First-principles data

KRb3Sr4Bi4 in I4mm (+3.6% biaxial strain in the (001) plane, other dimensions held) was studied in HSE, where its calculated direct band gap equals 1.146 eV, its elastic strain energy equals 11.32 meV atom⁻¹ and its mean biaxial stress (tension positive) equals 0.976 GPa. Mo6PtRh in No. 200 was studied in HSE, where its N(E) within ~0.2 eV of EF equals 0.866 states/eV per atom. Within B3PW91, ordered In0.75Al0.25P0.5Sb0.5 in No. 8 is found to have a calculated VBM–CBM gap of 1.15 eV. CoV5 in No. 123 was studied in PET-OMat-S (machine-learned potential), where its volume equals 12.9 Å³ per atom. Within PET-OMat-S (machine-learned potential), ordered In0.5Ga0.25Al0.25N in No. 111 is found to have a volume of 13.5 Å³ per atom. ordered Sn0.5Ge0.5 in No. 187 was studied in HSE, where its N(E) within ~0.2 eV of EF equals 0.014 states/eV per atom. Within HSE06+BSE, BaF6Si in No. 166 (+3% uniaxial deformation along [0001]) is found to have a binding energy Eb of the lowest-energy direct exciton of 1.624 eV and a 589 nm refractive index with excitonic contributions included of 1.511. Within r²SCAN, AsPdS4V2 in No. 164 is found to have a volume of 16.6 Å³ per atom. In experiments on CaGaSi (phase not stated), the band gap is 0 eV (a metal, no gap). Within r²SCAN, CaGaSi in No. 47 is found to have a calculated VBM–CBM gap of 0.00 eV. Within MACE-MPA-0 (machine-learned potential), LiScSe4Zn2 in No. 121 is found to have a volume of 25.0 Å³ per atom. Within r²SCAN, HfNi3Zn4 in No. 139 (cell parameters taken from HfTi3Zn4) is found to have a minimum optical phonon frequency ω_min at the Γ point (imaginary modes negative) of -40.53 cm^-1. Within r²SCAN, Al5N2P3 in No. 44 (cell parameters taken from Al5N2As3) (remark: without LO-TO splitting) is found to have a highest Γ-point phonon frequency of 663 cm^-1. Mg2SnS3O in Cm was studied in HSE, where its lattice parameter a equals 14.46 Å, its b equals 3.645 Å, its cell length c equals 5.809 Å, its crystal density equals 3.099 g cm⁻³, its average distance from each atom to its closest neighbor equals 2.235 Å and its lattice angle β of the conventional cell equals 102.0 °. Within HSE06+BSE, ClF in No. 14 (at p = 3 GPa) is found to have a binding energy Eb of the lowest-energy direct exciton of 2.202 eV. Within HSE, Ni5PTe2 in No. 139 (cell parameters taken from Ni5AsTe2) is found to have a calculated VBM–CBM gap of 0.00 eV. CuIrRh3 in No. 8 was studied in GGA-PBEsol, where its N(E) within ~0.4 eV of EF equals 1.147 states/eV per atom, its polycrystalline shear modulus in the Voigt-Reuss-Hill approximation equals 142.2 GPa, its E_Hill equals 365.8 GPa, its maximum phonon frequency at Γ (simulation cell) equals 230.7 cm^-1, its Poisson's ratio (Voigt–Reuss–Hill average) equals 0.286 and its polycrystalline longitudinal elastic wave velocity vl equals 5.789 km/s.